infinite-layer SrCuO2 by PBEsol => atomic volume 13.0 Å³/atom
Sc3BiTe2 in Immm, orthorhombic by PET-OMAD-S (machine-learned potential) (remark: without LO-TO splitting) => ω_max(Γ) 224 cm⁻¹
Pt2Cu3Al5 in P4/mmm, tetragonal, uniaxial ε_[110] = +3.6%, ε⊥ = 0 by r2SCAN-L => calculated bandgap energy 0.00 eV
YSbO4 in I41/amd, tetragonal by DD-r2SCANH => calculated Eg^dir 5.419 eV
Pt6FeCo5 in Immm, orthorhombic by MACE-MPA-0 (machine-learned potential) => lowest optical phonon frequency at Γ (imaginary shown as negative) -86.19 cm⁻¹
Sc6IrCo5 in Cmmm, orthorhombic, uniaxially strained by +4.5% along [001] by SevenNet-0 (machine-learned potential) => atomic volume 15.7 Å³/atom
MgLa2CrO6 in R-3, rhombohedral, +1.6% biaxial (0001) strain at constant perpendicular cell length by PBEsol => calculated bandgap energy 0.00 eV
Gd2Pd6In in P-3m1, trigonal, uniaxially strained by +0.75% along [0001] by HSE06 => total magnetic moment per atom 1.60 μB per atom
In5GaAs3Sb3 in Pmm2, orthorhombic, -0.75% (100) biaxial strain by r²SCAN => atomic volume 30.5 Å³/atom
CrRu2Ir6 in C2/m, monoclinic, +1.6% biaxial (001) strain at constant perpendicular cell length by MACE-MPA-0 (machine-learned potential) => strain energy 19.09 meV/atom, ⟨σ∥⟩ (tension positive) 12.83 GPa
CoCu5Al4 in P3m1, trigonal by HISS (remark: doubtful: the run may have ended in a false, metastable or unconverged electronic or spin state) => DOS within ~0.2 eV of EF 0.247 states/eV per atom, spin polarization ratio near the Fermi energy -3.05 %, largest on-site spin moment 1.934 μB
Sc4AsTe4 in C2/m, monoclinic by PET-OMAD-S (machine-learned potential) => lowest optical phonon frequency at Γ (imaginary shown as negative) 63.37 cm⁻¹
C6F8O4 in P-1, triclinic by TPSSh => calculated bandgap energy 3.94 eV
BaSrAgAs in F-43m, cubic by r²SCAN => effective mass of electrons 0.14 m_0
CSe2 in P42/mnm by GW (G₀W₀@HSE06) => calculated bandgap energy 4.33 eV
La4SbP2Te in P2/m, monoclinic by PET-OMAD-S (machine-learned potential) => lowest optical phonon frequency at Γ (imaginary shown as negative) 53.70 cm⁻¹